{"formula": "La2Zn7Ga", "sg": "No. 115", "case": "neutral v_{Zn} center (site 2 of 5), calculated in a cell of 30 atoms", "xc": "OFR2", "electronic DOS in a window of about ±0.4 eV centered on the Fermi energy [states/eV per atom]": 0.589}
{"formula": "SrCa3Zn", "sg": "No. 8", "case": "neutral Zn_{Sr} center (12-fold site), calculated in a cell of 30 atoms", "xc": "DFT (PBEsol)", "electronic DOS in a window of about ±0.4 eV centered on the Fermi energy [states/eV per atom]": 1.112}
{"formula": "CrV2S4", "sg": "No. 2", "case": "Co_{V} center, on 1 of 8 sublattice sites", "xc": "DFT (PBEsol)", "electronic DOS in a window of about ±0.4 eV centered on the Fermi energy [states/eV per atom]": 0.613, "spin polarization P close to the Fermi level [%]": -1.94, "total spin moment ms of the cell [μ_B]": 1.905, "max. atomic spin moment ms [μ_B]": 2.257}
{"formula": "La6IrTe2", "sg": "P31m", "xc": "optB88-vdW", "electronic DOS in a window of about ±0.4 eV centered on the Fermi energy [states/eV per atom]": 1.102}
{"formula": "RhPtGa4", "sg": "No. 123", "xc": "DFT (PBEsol)", "remark": "doubtful", "electronic DOS in a window of about ±0.4 eV centered on the Fermi energy [states/eV per atom]": 0.453}
{"formula": "Hf3Ta2S3Se7", "sg": "No. 156", "case": "neutral v_{Se} center (site 7 of 7), calculated in a cell of 45 atoms", "xc": "optB88-vdW", "electronic DOS in a window of about ±0.4 eV centered on the Fermi energy [states/eV per atom]": 0.437}
{"formula": "W2Ru3Ir3", "sg": "P-6m2", "case": "neutral Ir vacancy, 24-atom cell", "xc": "DFT (r2SCAN)", "electronic DOS in a window of about ±0.4 eV centered on the Fermi energy [states/eV per atom]": 0.634}
{"formula": "Pt2Si3", "sg": "P63/mmc", "xc": "rMS-RPBEl", "electronic DOS in a window of about ±0.4 eV centered on the Fermi energy [states/eV per atom]": 0.267}